Q: What does r2SCAN+rVV10 give for MgCdSe2 in P-4m2?
A: The elongation of the equilibrium shape is 1, the flatness of the equilibrium shape is 1.04, the share of the equilibrium shape on its main form of face is 63 %, the mean surface energy of the equilibrium shape is 0.56 J/m², the formation energy of a 5 nm particle is -0.961 eV per atom and the sphericity of the equilibrium shape is 0.91.

Q: What does r²SCAN give for hexagonal Y2In in P6_3/mmc, #194?
A: The elongation of the equilibrium shape is 1.12, the flatness of the equilibrium shape is 1, the share of the equilibrium shape on its main form of face is 53 %, the mean surface energy of the equilibrium shape is 1.03 J/m², the formation energy of a 5 nm particle is -0.262 eV per atom and the sphericity of the equilibrium shape is 0.94.

Task: estimate the r²SCAN result for monoclinic Ra3V4O13 in C2/c, #15.
Answer: elongation of the equilibrium shape 1.08, flatness of the equilibrium shape 1.27, share of the equilibrium shape on its main form of face 32 %, mean surface energy of the equilibrium shape 0.49 J/m², formation energy of a 5 nm particle -2.849 eV per atom and sphericity of the equilibrium shape 0.901

Task: estimate the r²SCAN result for cubic HfTi7N8 in Fm-3m, #225.
Answer: elongation of the equilibrium shape 1, flatness of the equilibrium shape 1, mean surface energy of the equilibrium shape 1.489 J/m² and formation energy of a 5 nm particle -1.797 eV per atom

Q: What does r²SCAN give for monoclinic Li2RuO3 in C2/m, #12?
A: The elongation of the equilibrium shape is 1.03, the share of the equilibrium shape on its main form of face is 34.3 % and the sphericity of the equilibrium shape is 0.89.

Task: estimate the r²SCAN result for orthorhombic Sc4SbS2 in Cmcm, #63.
Answer: elongation of the equilibrium shape 1.24, flatness of the equilibrium shape 1.02, share of the equilibrium shape on its main form of face 57 %, mean surface energy of the equilibrium shape 0.91 J/m², formation energy of a 5 nm particle -1.426 eV per atom and sphericity of the equilibrium shape 0.89

Q: What does r2SCAN+rVV10 give for orthorhombic ScTi2Sn in Cmcm, #63?
A: The elongation of the equilibrium shape is 1, the flatness of the equilibrium shape is 1.66, the share of the equilibrium shape on its main form of face is 40 %, the mean surface energy of the equilibrium shape is 1.52 J/m², the formation energy of a 5 nm particle is -0.198 eV per atom and the sphericity of the equilibrium shape is 0.88.

Q: What does r2SCAN+rVV10 give for BiAl2Se4 in P4/nnc?
A: The elongation of the equilibrium shape is 1.88, the flatness of the equilibrium shape is 1, the share of the equilibrium shape on its main form of face is 39 %, the mean surface energy of the equilibrium shape is 0.45 J/m², the formation energy of a 5 nm particle is -0.754 eV per atom and the sphericity of the equilibrium shape is 0.90.

Q: What does r2SCAN+rVV10 give for tetragonal ZnBeTe2 in P-4m2, #115?
A: The elongation of the equilibrium shape is 1, the flatness of the equilibrium shape is 1.01, the share of the equilibrium shape on its main form of face is 69 %, the mean surface energy of the equilibrium shape is 0.49 J/m², the formation energy of a 5 nm particle is -0.377 eV per atom and the sphericity of the equilibrium shape is 0.905.

Task: estimate the r2SCAN+rVV10 result for tetragonal InSe in I4/mmm, #139.
Answer: elongation of the equilibrium shape 1.49, flatness of the equilibrium shape 1, share of the equilibrium shape on its main form of face 38 %, mean surface energy of the equilibrium shape 0.419 J/m², formation energy of a 5 nm particle -0.533 eV per atom and sphericity of the equilibrium shape 0.93

Q: What does r²SCAN give for LaScSi in I4/mmm?
A: The elongation of the equilibrium shape is 1, the flatness of the equilibrium shape is 1.65, the share of the equilibrium shape on its main form of face is 41 %, the mean surface energy of the equilibrium shape is 0.92 J/m², the formation energy of a 5 nm particle is -0.497 eV per atom and the sphericity of the equilibrium shape is 0.88.

Q: What does r2SCAN+rVV10 give for tetragonal K2Ga3 in I4/mmm, #139 (remark: with most of the surface rearranged)?
A: The elongation of the equilibrium shape is 1.02, the flatness of the equilibrium shape is 1, the share of the equilibrium shape on its main form of face is 73 %, the mean surface energy of the equilibrium shape is 0.43 J/m², the formation energy of a 5 nm particle is -0.133 eV per atom and the sphericity of the equilibrium shape is 0.90.